Relaxed structures from a DFT study of these cases:
- an As dangling bond (backed by one Al, one Ga and one In) with added S near the interface of Al2O3 on As-terminated In0.5Ga0.5As(001)
- an As dangling bond (backed by one Al, one Ga and one In) near the interface of Al2O3 on As-terminated In0.5Ga0.5As(001)

They can include metastable forms and reference structures, such as a clean host or a free molecule. Learned potentials proposed many of the starting structures, and made any amorphous part.

A periodic cell (Al58As56Ga24H3In24O81S, charge +1), relaxed in r2SCAN:
247
Lattice="11.849 0 0 0 11.7451 0 -0.5169 -0.4714 31.2563" pbc="T T T"
As 8.034 2.026 0.203
As 3.897 4.4 0.182
As 8.361 7.801 0.167
As 0.936 0.671 0.328
As 10.635 4.81 0.318
As 0.619 6.501 0.268
As 9.794 9.783 0.609
As 3.696 9.459 1.012
In 6.209 8.876 1.203
In 11.795 2.791 1.57
In 5.691 3.074 1.636
Ga 8.601 0.048 1.707
Ga 2.426 5.658 1.734
Ga 9.095 5.943 1.833
In 11.785 8.554 1.832
Ga 2.593 11.605 1.908
As 3.793 7.528 2.753
As 7.391 4.515 3.019
As 4.16 1.413 3.076
As 10.047 1.494 3.108
As 7.308 10.239 3.169
As 1.346 4.179 3.318
As 1.244 10.202 3.381
As 10.159 7.343 3.48
In 5.753 5.965 4.489
In 5.662 -0.066 4.634
Ga 8.643 2.923 4.579
In 11.505 0.039 4.715
Ga 2.844 2.842 4.668
Ga 2.671 8.738 4.687
Ga 8.702 8.849 4.729
In 11.669 5.7 4.809
As 7.289 1.433 6.05
As 4.174 4.446 6.006
As 1.428 1.397 6.11
As 7.274 7.364 6.095
As 4.096 10.192 6.107
As 9.972 4.288 6.167
As 1.405 7.25 6.175
As 10.019 10.274 6.214
In 5.734 2.931 7.546
Ga 2.751 -0.081 7.596
Ga 8.633 -0.003 7.606
In 11.657 2.845 7.602
Ga 2.788 5.804 7.588
Ga 8.622 5.825 7.579
In 5.691 8.781 7.638
In 11.642 8.751 7.63
As 4.129 1.43 9.013
As 1.401 4.352 9.029
As 9.996 7.282 9.047
As 10.039 1.398 9.056
As 7.288 4.375 9.07
As 4.121 7.251 9.059
As 1.399 10.217 9.08
As 7.299 10.264 9.07
Ga 2.755 2.877 10.502
Ga 8.693 2.891 10.495
In 11.593 5.778 10.506
Ga 2.747 8.696 10.524
Ga 8.657 8.779 10.544
In 11.63 -0.068 10.55
In 5.717 -0.019 10.56
In 5.672 5.803 10.585
As 4.16 10.139 11.942
As 1.366 1.456 11.964
As 7.342 1.479 11.99
As 4.098 4.292 12.039
As 10.053 4.276 12.006
As 1.337 7.234 11.96
As 7.285 7.292 11.993
As 10.049 10.218 12.023
Ga 2.767 -0.095 13.277
Ga 8.638 5.762 13.388
Ga 8.726 0.037 13.459
Ga 2.638 5.729 13.451
In -0.22 8.694 13.487
In -0.199 2.856 13.58
In 5.774 2.897 13.552
In 5.724 8.724 13.564
As 4.122 1.29 14.764
As 1.399 10.295 14.769
As 3.977 7.188 14.874
As 9.948 7.179 14.859
As 7.386 10.331 14.875
As 7.304 4.472 15.038
As 10.091 1.394 15.111
As 1.362 4.306 15.108
Ga 2.826 8.917 16.241
Ga 8.75 8.82 16.294
In 5.594 -0.156 16.37
Ga 2.769 2.578 16.379
Ga 8.668 2.968 16.467
In 5.474 5.786 16.52
In 11.504 5.824 16.48
In -0.127 -0.196 16.563
As 0.735 8.022 17.471
As 6.563 8.001 17.499
H 8.395 0.364 17.745
As 2.089 0.6 17.705
As 4.545 3.602 17.689
As 7.286 1.404 17.777
As 4.645 9.628 17.845
As 10.615 9.508 17.891
As 9.992 4.516 18.245
H 1.069 7.746 18.925
Al 3.012 3.934 19.424
O 9.611 -0.239 19.757
O 1.408 4.653 19.779
O 6.869 5.887 19.818
O -0.014 1.957 19.945
Al -0.161 3.742 19.869
Al 6.906 7.829 19.899
Al 1.563 1.042 20.009
Al 8.627 5.703 19.967
Al 7.423 1.744 20.22
O 6.941 9.598 20.2
O 4.503 0.289 20.379
O 8.777 7.478 20.377
Al 10.392 1.069 20.503
O 9.104 2.337 20.524
O 2.756 2.431 20.483
Al 8.338 10.656 20.51
O 3.812 5.121 20.586
O 6.014 2.744 20.75
Al 5.64 10.792 20.677
Al 4.425 1.895 20.842
Al 5.462 5.721 20.868
O 7.133 0.15 20.966
Al 2.138 5.783 21.088
O 5.445 7.49 21.091
O 1.155 -0.128 21.236
O 2.642 7.461 21.47
O 11.144 3.838 21.607
O 8.72 4.958 21.604
O 0.394 6.368 21.643
Al 9.861 8.225 21.635
O -0.282 8.885 21.841
O 9.152 9.853 21.867
Al 9.314 3.328 22.014
Al 4.151 8.274 22.055
O 4.768 9.984 22.069
O 10.498 0.778 22.296
Al 0.707 10.394 22.337
O 6.205 5.102 22.404
Al 1.084 7.838 22.416
Al 6.12 3.303 22.488
O 4.318 2.618 22.552
O 7.768 2.561 22.64
O 1.948 4.689 22.556
Al 0.155 4.973 22.655
Al 7.873 5.894 22.914
Al 2.697 3.202 23.018
O 9.297 7.135 22.956
O 1.972 9.383 23.038
Al 9.779 10.854 23.175
Al 11.357 1.861 23.416
O 1.236 2.313 23.511
Al 4.827 10.93 23.619
O 5.919 0.719 23.744
O 10.07 3.053 23.692
O 4.103 7.663 23.768
O -0.388 10.761 23.786
O 8.499 -0.015 23.969
Al 7.518 1.447 23.982
O 3.574 0.442 24.201
O 7.095 7.111 24.174
O 1.164 7.357 24.155
O 6.076 3.107 24.332
O -0.403 5.166 24.347
O 8.244 4.865 24.398
O 6.175 10 24.426
Al 4.667 1.864 24.517
Al 8.824 7.704 24.574
Al 2.589 8.539 24.594
O 9.109 9.419 24.552
O 3.256 3.245 24.769
Al 5.432 7.164 24.815
Al 9.909 4.386 24.904
O 3.801 9.897 24.893
Al 7.774 10.445 24.986
O -0.275 1.403 25.172
Al 6.664 4.529 25.173
O 5.15 5.456 25.33
Al -0.152 -0.383 25.419
Al 1.491 2.296 25.377
Al 0.722 6.14 25.369
O 8.069 1.673 25.733
Al 3.028 11.336 25.73
Al 3.623 4.607 25.942
O 2.361 5.773 25.891
O 9.641 6.886 25.859
Al 5.383 9.829 26.048
O 1.342 10.641 25.961
O 5.038 1.789 26.326
O 2.475 1.182 26.357
Al 9.806 1.673 26.431
O 0.958 3.519 26.425
O 9.91 3.53 26.424
O 5.447 8.078 26.358
O 2.248 8.331 26.376
O 10.319 -0.116 26.524
O 7.16 10.349 26.63
Al 6.694 2.147 26.757
O 6.852 3.932 26.794
O 4.322 10.896 27.025
O 0.241 6.605 27.07
Al 10.396 7.592 27.269
O 11.182 9.176 27.285
Al 1.16 9.421 27.402
O 3.534 3.702 27.524
Al 2.223 6.827 27.459
Al 3.579 1.879 27.609
O 3.957 6.273 27.86
Al 5.232 7.458 28.033
Al 10.673 10.736 28.026
Al 1.237 3.539 28.129
Al 9.836 3.734 28.237
O 8.553 8.391 28.156
O 9.665 1.929 28.28
Al 7.721 9.963 28.286
O 7.076 1.644 28.369
Al 6.811 4.693 28.391
O 6.656 6.458 28.419
O 0.528 10.984 28.462
O 1.93 1.951 28.728
O -0.383 4.115 28.722
O 8.521 4.812 28.75
O 1.823 5.261 28.683
O 1.741 8.226 28.742
O 10.284 6.698 28.805
Al 4.698 10.925 28.79
O 9.098 11.067 28.795
O 4.514 1.079 28.944
Al 3.762 4.852 28.996
Al 0.03 5.847 28.99
Al 8.448 6.79 29.016
O 4.536 8.778 28.952
Al 8.472 0.955 29.235
O 5.557 3.767 29.189
O 6.385 10.623 29.17
Al 1.611 0.299 29.472
O 2.982 10.767 29.494
Al 5.832 2.035 29.628
Al 2.984 8.957 29.771
H 9.72 9.521 30.446
S 4.381 5.919 30.921

A periodic cell (Al58As56Ga24H3In24O81S, charge -1), relaxed in r2SCAN:
247
Lattice="11.849 0 0 0 11.7451 0 -0.5169 -0.4714 31.2563" pbc="T T T"
As 0.953 0.744 0.246
As 3.856 4.246 0.239
As 7.949 2.008 0.263
As 8.135 7.745 0.253
As 10.645 4.813 0.419
As 0.705 6.43 0.532
As 3.462 9.453 0.672
As 9.641 9.682 0.661
In 5.743 8.602 1.514
In 11.758 2.723 1.583
Ga 2.696 11.545 1.647
In 5.717 3.011 1.722
Ga 8.495 11.7 1.764
Ga 9.016 5.944 1.864
In 11.75 8.579 1.881
Ga 2.593 5.513 1.978
As 4.141 1.322 3.083
As 10.06 1.336 3.137
As 7.422 4.415 3.145
As 4.133 7.111 3.174
As 7.213 10.097 3.199
As 1.414 10.133 3.31
As 1.313 4.027 3.411
As 10.15 7.291 3.519
Ga 8.687 2.799 4.596
Ga 2.834 2.682 4.729
In 5.706 5.7 4.695
Ga 2.787 8.592 4.669
In 5.652 11.603 4.653
In 11.582 11.578 4.682
In 11.665 5.632 4.831
Ga 8.637 8.735 4.764
As 7.309 1.325 6.093
As 1.409 1.244 6.166
As 4.162 4.187 6.187
As 9.991 4.194 6.207
As 1.437 7.16 6.192
As 7.281 7.201 6.175
As 4.114 10.098 6.157
As 10.024 10.153 6.221
Ga 8.66 -0.11 7.613
In 11.669 2.745 7.615
Ga 2.787 5.678 7.616
Ga 8.645 5.724 7.626
In 11.649 8.633 7.631
Ga 2.752 11.535 7.64
In 5.753 2.74 7.654
In 5.713 8.669 7.657
As 4.131 1.27 9.109
As 10.049 1.306 9.087
As 1.402 4.24 9.081
As 7.306 4.261 9.12
As 4.122 7.151 9.088
As 10.024 7.177 9.102
As 1.394 10.091 9.124
As 7.323 10.159 9.1
Ga 2.769 2.774 10.536
Ga 8.712 2.796 10.528
In 11.613 5.676 10.546
In 5.744 -0.156 10.612
In 11.642 -0.159 10.561
In 5.685 5.71 10.595
Ga 2.757 8.588 10.554
Ga 8.678 8.686 10.564
As 1.374 1.359 12.001
As 7.358 1.385 12.027
As 1.351 7.137 12.01
As 7.293 7.205 12.018
As 4.167 10.028 11.997
As 4.109 4.211 12.07
As 10.066 4.184 12.054
As 10.062 10.14 12.053
Ga 2.782 -0.179 13.305
Ga 8.652 5.69 13.404
Ga 8.75 -0.037 13.484
Ga 2.659 5.646 13.488
In -0.199 8.627 13.504
In -0.176 2.771 13.608
In 5.791 2.822 13.563
In 5.741 8.628 13.6
As 4.134 1.225 14.785
As 1.41 10.227 14.81
As 3.99 7.105 14.926
As 9.958 7.121 14.873
As 7.404 10.261 14.896
As 10.111 1.325 15.15
As 1.377 4.229 15.146
As 7.316 4.407 15.056
Ga 8.77 8.762 16.311
Ga 2.841 8.851 16.268
In 5.617 -0.213 16.377
Ga 2.783 2.504 16.406
Ga 8.687 2.917 16.473
In 11.518 5.773 16.482
In 5.508 5.718 16.557
In -0.105 11.493 16.606
As 0.744 7.964 17.501
As 6.573 7.964 17.506
As 4.567 3.526 17.722
H 8.411 0.32 17.753
As 2.11 0.55 17.757
As 7.305 1.361 17.783
As 10.627 9.449 17.922
As 4.654 9.588 17.862
As 9.985 4.511 18.25
H 1.062 7.67 18.954
Al 3.025 3.966 19.412
O 9.639 -0.218 19.735
O 1.422 4.686 19.736
O 6.893 5.909 19.819
O 0.009 1.99 19.939
Al -0.151 3.773 19.856
Al 6.932 7.862 19.897
Al 1.586 1.081 20.039
Al 8.646 5.724 19.975
Al 7.469 1.765 20.212
O 6.966 9.64 20.166
O 4.56 0.368 20.321
O 8.786 7.502 20.391
Al 10.424 1.081 20.496
O 9.142 2.354 20.528
O 2.769 2.488 20.519
O 3.835 5.182 20.536
Al 8.365 10.688 20.5
Al 5.667 10.845 20.64
O 6.091 2.803 20.72
Al 4.484 1.978 20.776
Al 5.485 5.767 20.866
O 7.165 0.181 20.968
Al 2.149 5.86 21.016
O 5.468 7.538 21.071
O 1.158 -0.078 21.262
O 2.654 7.541 21.374
O 11.164 3.883 21.587
O 8.755 4.981 21.608
O 0.398 6.416 21.566
Al 9.869 8.264 21.644
O -0.281 8.929 21.8
O 9.153 9.89 21.867
Al 9.348 3.345 22.023
Al 4.157 8.344 21.997
O 4.768 10.055 22.015
O 10.532 0.774 22.276
Al 1.101 7.891 22.337
Al 0.677 10.437 22.345
O 6.244 5.151 22.395
O 4.381 2.708 22.49
Al 6.171 3.352 22.467
O 2.002 4.816 22.5
O 7.802 2.586 22.647
Al 0.193 5.026 22.614
Al 2.741 3.298 22.887
Al 7.931 5.921 22.924
O 9.318 7.181 22.975
O 1.975 9.433 22.983
Al 9.759 10.873 23.206
Al 11.438 1.881 23.341
O 1.262 2.481 23.344
Al 4.814 11.008 23.574
O 5.902 0.789 23.723
O 10.115 3.026 23.683
O 4.117 7.729 23.698
O 11.434 10.731 23.801
O 8.5 0.055 23.997
Al 7.489 1.507 24.015
O 1.218 7.364 24.04
O 3.557 0.537 24.129
O 7.11 7.108 24.179
O 6.114 3.172 24.31
O 11.442 5.202 24.296
O 8.312 4.877 24.395
O 6.171 10.066 24.36
Al 4.655 1.957 24.475
Al 2.597 8.597 24.532
O 9.086 9.466 24.509
Al 8.829 7.745 24.605
O 3.26 3.329 24.67
Al 5.42 7.197 24.761
O 3.794 9.982 24.829
Al 9.967 4.32 24.916
O -0.013 1.382 25
Al 7.755 10.481 24.959
Al 6.693 4.616 25.142
Al 1.521 2.378 25.261
O 5.145 5.5 25.279
Al 0.787 6.164 25.268
Al -0.12 -0.301 25.393
Al 3.046 -0.296 25.681
O 7.91 1.67 25.811
O 2.424 5.881 25.848
Al 3.619 4.662 25.867
O 9.577 6.979 25.941
O 1.376 10.742 25.93
Al 5.365 9.866 25.974
O 2.492 1.298 26.296
O 4.964 1.979 26.287
O 0.954 3.642 26.283
O 5.403 8.118 26.277
O 2.245 8.437 26.282
O 10.331 0.04 26.478
O 9.871 3.468 26.459
Al 9.543 1.675 26.613
O 7.158 10.267 26.59
Al 6.578 2.307 26.809
O 6.847 4.069 26.778
O 0.288 6.745 26.857
O 4.446 11.095 26.876
Al 10.576 7.559 27.25
O 11.16 9.255 27.249
Al 1.16 9.543 27.336
Al 2.144 6.962 27.419
O 3.48 3.866 27.489
Al 3.508 2.041 27.578
Al 1.165 3.669 28.009
O 3.872 6.493 27.956
Al 5.229 7.598 27.994
Al 10.648 10.822 27.988
Al 9.739 3.703 28.332
O 8.461 8.431 28.331
Al 7.723 9.987 28.257
O 9.414 1.926 28.383
Al 6.774 4.819 28.383
O 6.607 6.559 28.411
O 0.484 11.116 28.379
O 6.925 1.947 28.455
O 1.866 2.102 28.622
O 1.795 8.413 28.637
O -0.45 4.101 28.719
O 1.7 5.357 28.674
O 9.073 11.092 28.725
Al 4.764 11.175 28.651
O 8.491 4.899 28.775
O 10.38 6.745 28.84
O 4.698 9.103 28.776
O 4.471 1.283 28.902
Al 3.697 5.011 28.99
O 6.559 11.098 29.027
Al 8.466 6.838 29.105
Al 8.034 0.771 29.246
O 5.445 3.999 29.177
O 2.98 10.998 29.166
Al 1.573 0.442 29.358
Al -0.041 5.735 29.374
Al 3.063 9.238 29.592
Al 5.673 2.296 29.73
H 9.543 9.453 30.492
S 4.108 5.883 31.015

A periodic cell (Al58As56Ga24H3In24O81S, net moment 1 μB), relaxed in r2SCAN:
247
Lattice="11.849 0 0 0 11.7451 0 -0.5169 -0.4714 31.2563" pbc="T T T"
As 0.963 0.673 0.274
As 8.053 1.99 0.3
As 8.263 7.762 0.306
As 11.02 5.07 0.458
As 1.091 6.683 0.504
As 9.775 9.736 0.648
As 4.063 9.93 0.608
S 4.744 5.19 0.884
In 0.185 2.843 1.52
Ga 2.773 -0.023 1.734
In 5.997 3.037 1.742
In 6.093 8.713 1.701
Ga 8.714 0.089 1.781
Ga 9.237 6.053 1.906
In 0.058 8.696 1.884
Ga 2.907 5.878 2.104
As 4.302 1.478 3.08
As 10.296 1.507 3.129
As 7.674 4.506 3.173
As 1.608 4.211 3.32
As 4.347 7.447 3.344
As 1.595 10.23 3.332
As 7.477 10.284 3.292
As 10.357 7.414 3.551
Ga 8.933 2.933 4.641
In -0.064 0.011 4.683
In 5.835 0.03 4.677
Ga 3.028 2.853 4.742
In 5.967 5.849 4.691
In 0.059 5.742 4.802
Ga 2.974 8.847 4.828
Ga 8.862 8.866 4.827
As 7.507 1.476 6.107
As 1.607 1.402 6.175
As 10.229 4.34 6.223
As 4.368 4.357 6.169
As 1.621 7.295 6.212
As 7.487 7.343 6.211
As 4.321 10.315 6.248
As 10.248 10.305 6.238
Ga 8.836 0.012 7.629
Ga 2.968 5.809 7.634
Ga 8.844 5.844 7.649
Ga 2.922 -0.027 7.705
In -0.001 2.862 7.654
In 5.928 2.881 7.662
In -0.023 8.754 7.666
In 5.891 8.79 7.698
As 4.304 1.431 9.146
As 10.207 1.425 9.106
As 1.575 4.369 9.098
As 7.479 4.386 9.13
As 4.286 7.272 9.107
As 10.192 7.302 9.126
As 1.56 10.226 9.143
As 7.497 10.283 9.119
In -0.076 -0.063 10.587
In 5.889 -0.051 10.632
Ga 2.913 2.9 10.573
Ga 8.849 2.898 10.553
In -0.093 5.774 10.569
In 5.832 5.807 10.614
Ga 2.9 8.7 10.573
Ga 8.826 8.793 10.594
As 1.499 1.465 12.01
As 7.487 1.484 12.05
As 1.48 7.248 12.021
As 7.427 7.306 12.031
As 4.305 10.128 12.011
As 4.24 4.325 12.096
As 10.191 4.289 12.073
As 10.196 10.237 12.084
Ga 2.886 -0.098 13.309
Ga 8.755 5.778 13.432
Ga 8.857 0.042 13.512
Ga 2.761 5.742 13.504
In -0.09 8.7 13.539
In -0.079 2.846 13.623
In 5.886 2.895 13.584
In 5.853 8.697 13.619
As 4.213 1.298 14.795
As 1.521 10.307 14.827
As 4.091 7.181 14.944
As 10.06 7.197 14.908
As 7.506 10.323 14.912
As 7.394 4.483 15.067
As 10.203 1.403 15.164
As 1.462 4.314 15.153
Ga 2.916 8.902 16.293
In 5.691 -0.162 16.364
Ga 2.839 2.574 16.4
Ga 8.868 8.836 16.351
Ga 8.753 2.984 16.477
In -0.261 5.816 16.526
In -0.025 -0.193 16.611
In 5.566 5.754 16.588
As 0.835 8.009 17.518
As 6.65 7.997 17.513
H 8.456 0.378 17.728
As 7.347 1.414 17.738
As 2.167 0.636 17.784
As 4.59 3.552 17.762
As 4.75 9.642 17.873
As 10.731 9.511 17.96
As 9.988 4.517 18.231
H 1.187 7.747 18.968
Al 2.967 3.894 19.419
O 1.357 4.595 19.719
O 9.524 11.425 19.724
Al -0.213 3.674 19.838
O 6.833 5.838 19.802
O -0.068 1.883 19.937
Al 6.873 7.78 19.913
Al 8.59 5.658 19.971
Al 1.522 1 20.079
Al 7.396 1.701 20.172
O 6.88 9.536 20.225
O 4.406 0.286 20.327
O 8.725 7.427 20.4
Al 10.332 0.973 20.473
O 9.073 2.272 20.493
Al 8.248 10.614 20.522
O 3.758 5.1 20.556
Al 5.524 10.738 20.557
O 2.683 2.454 20.659
O 6.017 2.737 20.69
Al 4.43 1.891 20.784
Al 5.419 5.674 20.849
O 7.026 0.114 20.878
Al 2.062 5.78 21.015
O 5.387 7.439 21.056
O 1.07 -0.187 21.262
O 2.561 7.461 21.372
O 0.312 6.333 21.55
O 11.074 3.802 21.55
O 8.678 4.898 21.596
Al 9.771 8.191 21.671
O 11.466 8.834 21.824
O 9.05 9.817 21.884
Al 9.264 3.254 21.989
Al 4.076 8.235 21.988
O 4.653 9.95 21.974
O 10.42 0.655 22.249
Al 6.114 3.266 22.443
O 6.176 5.062 22.381
Al 1.008 7.794 22.353
Al 0.571 10.341 22.362
O 4.345 2.593 22.495
O 1.901 4.703 22.473
O 7.724 2.47 22.617
Al 0.099 4.937 22.584
Al 2.629 3.134 22.697
Al 7.852 5.835 22.919
O 9.216 7.104 22.995
O 1.844 9.326 23.025
Al 9.647 10.792 23.227
Al 11.331 1.758 23.302
O 1.153 2.347 23.254
Al 4.713 10.89 23.534
O 10.026 2.918 23.635
O 5.805 0.663 23.7
O 4.024 7.615 23.686
O 11.326 10.658 23.814
O 8.391 -0.019 24.024
Al 7.36 1.429 24.021
O 1.164 7.206 24.041
O 3.453 0.414 24.065
O 7.01 6.998 24.194
O 6.061 3.056 24.285
O 11.341 5.107 24.263
O 6.05 9.934 24.345
Al 4.548 1.852 24.392
O 8.235 4.775 24.373
O 8.965 9.386 24.525
O 3.128 3.221 24.565
Al 8.712 7.662 24.626
Al 2.492 8.462 24.554
Al 5.315 7.077 24.749
O 3.674 9.861 24.805
Al 9.885 4.2 24.861
O -0.118 1.315 24.973
Al 7.619 10.394 24.959
Al 1.421 2.324 25.148
Al 6.619 4.508 25.116
O 5.057 5.371 25.243
Al 0.742 5.984 25.265
Al -0.221 -0.361 25.398
Al 2.92 11.342 25.613
Al 3.517 4.534 25.751
O 7.732 1.546 25.853
O 2.4 5.823 25.892
O 1.257 10.652 25.949
O 9.417 6.91 25.992
Al 5.22 9.736 25.95
O 2.349 1.21 26.183
O 4.841 1.901 26.213
O 0.855 3.628 26.164
O 5.229 7.977 26.281
O 2.147 8.345 26.332
O 9.75 3.344 26.397
O 10.22 -0.038 26.474
Al 9.375 1.558 26.595
O 7.003 10.147 26.587
O 6.769 3.992 26.767
O 0.193 6.648 26.797
O 4.31 10.999 26.821
Al 6.418 2.235 26.853
Al 10.517 7.449 27.225
O 11.045 9.158 27.254
Al 1.037 9.455 27.344
Al 3.353 1.944 27.436
O 3.374 3.756 27.368
Al 2.008 6.845 27.474
Al 0.972 3.593 27.912
Al 5.1 7.492 28.013
Al 10.487 10.721 27.98
Al 9.564 3.627 28.226
O 3.719 6.409 28.247
O 9.163 1.881 28.338
Al 6.692 4.796 28.344
Al 7.58 9.957 28.259
O 6.546 6.541 28.408
O 8.352 8.434 28.42
O 0.318 11.028 28.403
O 1.679 2.009 28.502
O 6.661 2.009 28.566
O 1.491 5.256 28.612
Al 4.628 11.138 28.577
O 4.291 1.198 28.746
O 11.219 3.97 28.653
O 1.664 8.339 28.69
O 4.601 9.034 28.745
O 8.915 11.082 28.703
O 8.397 4.847 28.788
O 10.288 6.672 28.836
Al 3.514 4.733 28.931
O 6.411 11.104 28.991
Al 8.387 6.81 29.079
O 2.844 10.908 29.121
Al 7.803 0.76 29.232
O 5.308 4.149 29.155
Al 1.444 0.365 29.297
Al -0.24 5.562 29.454
Al 2.977 9.164 29.532
Al 5.233 2.392 29.713
H 9.631 9.454 30.458
As 3.064 3.173 30.856

A periodic cell (Al58As56Ga24H3In24O81S, charge +1), relaxed in r2SCAN:
247
Lattice="11.849 0 0 0 11.7451 0 -0.5169 -0.4714 31.2563" pbc="T T T"
As 8.061 1.66 0.189
As 0.862 0.681 0.272
As 8.201 7.771 0.267
As 10.933 5.082 0.497
As 0.911 6.799 0.566
As 9.782 9.653 0.624
As 3.507 9.398 0.701
In 5.915 8.796 1.5
In 0.118 2.838 1.552
Ga 2.717 11.546 1.618
In 6.099 2.917 1.737
Ga 8.799 11.662 1.797
Ga 9.148 6.075 1.886
Ga 2.805 6.051 1.953
In -0.033 8.745 2.047
As 4.297 1.353 2.966
As 10.257 1.458 3.128
As 7.62 4.498 3.144
As 1.7 4.205 3.183
As 7.398 10.199 3.211
As 4.414 7.347 3.267
As 1.551 10.257 3.401
As 10.271 7.345 3.588
In 5.809 -0.035 4.641
Ga 3.049 2.786 4.645
Ga 8.873 2.872 4.627
In 11.735 -0.003 4.748
In 0.078 5.67 4.736
In 5.897 5.771 4.724
Ga 2.957 8.743 4.755
Ga 8.769 8.817 4.813
As 1.601 1.408 6.138
As 7.452 1.426 6.085
As 4.319 4.267 6.159
As 10.21 4.296 6.158
As 1.587 7.244 6.17
As 7.43 7.289 6.202
As 4.291 10.238 6.188
As 10.166 10.259 6.218
Ga 2.901 -0.072 7.648
Ga 8.79 -0.024 7.622
In -0.025 2.841 7.631
Ga 2.926 5.76 7.608
Ga 8.829 5.81 7.615
In -0.064 8.717 7.625
In 5.894 2.829 7.664
In 5.849 8.753 7.69
As 4.265 1.38 9.123
As 10.181 1.395 9.072
As 1.54 4.34 9.083
As 7.458 4.356 9.093
As 4.245 7.229 9.08
As 10.163 7.271 9.097
As 1.525 10.198 9.09
As 7.453 10.252 9.104
Ga 8.829 2.875 10.523
Ga 2.865 8.676 10.538
In -0.095 -0.086 10.557
In 5.857 -0.077 10.623
Ga 2.885 2.868 10.553
In -0.12 5.756 10.552
In 5.811 5.782 10.587
Ga 8.796 8.768 10.572
As 1.469 1.445 11.992
As 7.461 1.472 12.019
As 10.164 4.268 12.045
As 1.455 7.23 11.993
As 7.398 7.286 12.01
As 4.266 10.105 11.981
As 4.218 4.304 12.072
As 10.168 10.223 12.053
Ga 2.865 -0.112 13.289
Ga 8.735 5.759 13.407
Ga 8.832 0.036 13.483
Ga 2.743 5.734 13.483
In -0.114 8.686 13.504
In -0.101 2.844 13.607
In 5.875 2.888 13.565
In 5.823 8.691 13.592
As 4.203 1.29 14.769
As 1.489 10.294 14.791
As 4.057 7.196 14.925
As 10.036 7.189 14.875
As 7.479 10.322 14.884
As 10.166 1.41 15.144
As 1.444 4.311 15.134
As 7.376 4.485 15.053
In 5.679 -0.16 16.35
Ga 8.838 8.828 16.312
Ga 2.891 8.925 16.285
Ga 2.837 2.571 16.38
Ga 8.73 2.994 16.48
In -0.269 5.839 16.499
In -0.058 -0.193 16.559
In 5.542 5.777 16.552
As 0.794 8.042 17.514
As 6.635 8.006 17.509
As 2.148 0.599 17.713
As 4.594 3.591 17.716
H 8.435 0.395 17.793
As 7.318 1.43 17.761
As 10.677 9.532 17.916
As 4.734 9.655 17.871
As 9.986 4.589 18.25
H 1.123 7.764 18.967
Al 2.991 3.916 19.394
O 1.394 4.657 19.73
O -0.07 1.998 19.84
Al -0.184 3.781 19.835
O 6.868 5.866 19.805
O 9.603 -0.233 19.87
Al 6.897 7.817 19.906
Al 1.497 1.06 19.972
Al 8.62 5.72 20.007
Al 7.336 1.771 20.192
O 6.911 9.582 20.213
O 4.417 0.296 20.415
Al 10.327 1.186 20.437
O 2.688 2.44 20.484
O 9.002 2.405 20.493
O 8.728 7.496 20.453
Al 8.27 10.66 20.513
O 3.783 5.116 20.551
Al 5.556 10.77 20.585
O 5.941 2.751 20.769
Al 5.44 5.688 20.822
O 7.056 0.159 20.904
Al 4.351 1.902 20.866
Al 2.122 5.788 21.032
O 5.429 7.459 21.055
O 0.981 -0.085 21.19
O 2.618 7.479 21.39
O 0.363 6.368 21.534
O 11.128 3.791 21.6
O 8.674 4.977 21.647
Al 9.752 8.264 21.747
O 11.472 8.875 21.812
O 9.064 9.917 21.944
Al 9.223 3.334 22.042
Al 4.143 8.251 21.997
O 4.72 9.966 22.013
O 10.383 1.034 22.279
Al 1.041 7.854 22.294
Al 0.592 10.402 22.273
O 6.127 5.09 22.384
Al 6.049 3.299 22.518
O 1.908 4.712 22.524
O 4.247 2.644 22.566
Al 0.109 5.003 22.575
O 7.694 2.528 22.663
Al 7.747 5.883 22.938
O 1.869 9.416 22.949
Al 9.726 11.202 22.945
Al 2.641 3.233 23.034
O 9.199 7.136 23.041
Al 11.267 2.097 23.428
O 1.168 2.372 23.562
Al 4.766 10.939 23.555
O 5.833 0.72 23.746
O 9.962 3.235 23.721
O 4.051 7.644 23.711
O 11.309 10.852 23.662
O 8.431 -0.072 23.994
Al 7.431 1.412 24.001
O 1.213 7.316 23.998
O 3.483 0.489 24.151
O 6.973 7.091 24.187
O -0.398 5.188 24.264
O 5.982 3.11 24.361
O 8.089 4.875 24.432
O 6.115 9.998 24.388
Al 4.597 1.866 24.549
Al 2.53 8.564 24.464
Al 8.685 7.574 24.696
O 3.185 3.268 24.802
Al 5.322 7.103 24.808
O 3.704 9.926 24.756
Al 9.822 4.657 24.956
O 8.954 9.215 24.978
Al 7.713 10.369 25.044
O 11.392 1.489 25.163
Al 0.824 6.082 25.182
Al -0.331 -0.319 25.311
Al 6.604 4.449 25.301
Al 1.452 2.351 25.402
O 5.117 5.423 25.438
Al 2.904 -0.374 25.635
O 7.96 1.69 25.721
O 9.586 6.54 25.849
O 2.432 5.841 25.853
Al 5.254 9.795 25.95
O 1.178 10.756 25.86
Al 3.592 4.583 25.994
O 2.119 8.481 26.23
Al 9.729 1.714 26.306
O 5.261 8.041 26.332
O 10.117 -0.14 26.393
O 2.414 1.22 26.364
O 4.947 1.807 26.372
O 0.907 3.581 26.442
O 9.786 3.595 26.357
O 6.939 10.368 26.666
Al 6.613 2.052 26.843
O 0.284 6.599 26.781
O 4.202 10.908 26.853
O 6.743 3.838 26.951
Al 10.575 7.323 27.149
O 11.011 9.057 27.157
Al 2.02 7.036 27.299
Al 0.979 9.535 27.293
O 3.566 3.8 27.632
Al 3.489 1.927 27.677
Al 10.408 10.601 27.834
Al 5.033 7.457 28.028
Al 9.615 3.768 28.111
O 3.574 6.45 28.079
O 9.61 1.951 28.156
Al 0.917 3.484 28.166
Al 7.469 9.995 28.324
O 0.202 11.008 28.319
O 7.093 1.367 28.358
O 8.102 8.384 28.353
O 6.342 6.36 28.517
Al 6.664 4.633 28.554
O 1.51 8.298 28.579
Al 4.354 10.789 28.592
O 1.754 1.966 28.689
O 8.941 11.006 28.743
O 11.177 4.009 28.771
O 8.4 4.871 28.78
O 10.248 6.678 28.784
O 4.338 8.907 28.773
O 4.386 0.938 28.921
O 1.456 5.057 28.939
Al 3.208 5.004 29.057
Al 8.32 6.799 29.093
O 2.616 10.772 29.095
Al 8.615 0.962 29.211
O 6.085 10.767 29.194
Al 1.318 0.296 29.319
Al 5.994 0.776 29.621
O 5.853 3.567 29.642
Al -0.32 5.581 29.578
Al 2.732 9.031 29.623
H 9.715 9.415 30.465
As 4.396 3.42 30.714
S 3.994 5.614 31.166
